Calculated properties

Within DFT-r2SCAN, stannite Cu₂CdSiTe₄ [#121] ((001) plane strained biaxially by +1.5%, remaining dimensions unchanged) is found to have a lowest zone-center optical phonon frequency (negative if imaginary) of 46.54 cm⁻¹. Within DFT-HSE06, NiZnTe [#216] is found to have a lowest zone-center optical phonon frequency (negative if imaginary) of 132.1 cm⁻¹. Within DFT-r2SCAN, TeO₃ [#52] is found to have a lowest zone-center optical phonon frequency (negative if imaginary) of 56.65 cm⁻¹, a mean phonon thermal conductivity κph at a temperature of 300 K of 22.82 W/mK and an isotopically pure lattice thermal conductivity κ_pure at room temperature, averaged over x, y and z of 23.40 W/mK. Mg₂Pb₂SnS₅ [#160] (+2.4% uniaxial deformation along [0001], cell otherwise fixed) was studied in DFT-r2SCAN, where its lowest zone-center optical phonon frequency (negative if imaginary) equals 29.98 cm⁻¹.